antifluorite magnesium plumbide | WC | density of states within about 0.2 eV of the Fermi level 0.077 states/eV per atom
L12 Pd3La (Pm-3m, #221), -3.6% (001) biaxial strain | r²SCAN | density of states within about 0.2 eV of the Fermi level 0.229 states/eV per atom | mean Fermi velocity 7.840 10⁵ m/s | Drude plasma energy (mean over directions) 4.680 eV | Drude plasma energy (in the basal plane) 4.618 eV | Drude plasma energy (along c) 4.801 eV | resistivity times mean free path, ρλ (mean over directions) 18.62 10⁻¹⁶ Ω m²
TiHfB2 (P4/mmm, #123) | RPBE | density of states within about 0.2 eV of the Fermi level 0.568 states/eV per atom | mean Fermi velocity 6.192 10⁵ m/s
Ta2RuAl (I4/mmm) | GGA-PBEsol | density of states within about 0.2 eV of the Fermi level 0.952 states/eV per atom | mean Fermi velocity 4.082 10⁵ m/s | Drude plasma energy (mean over directions) 5.593 eV | Drude plasma energy (in the basal plane) 5.732 eV | Drude plasma energy (along c) 5.304 eV | resistivity times mean free path, ρλ (mean over directions) 7.452 10⁻¹⁶ Ω m²